First-principles data

compound & space group & method & remark & enthalpy of formation [eV atom⁻¹] \\
\hline
CsRbLi4As2 & Pmm2 & AM05 & doubtful: it includes the strain energy of another functional's geometry & -0.54 \\
TiSn$_3$S$_2$Se$_4$Te$_2$ & P3m1 & LDA & doubtful: it includes the strain energy of another functional's geometry & -0.26 \\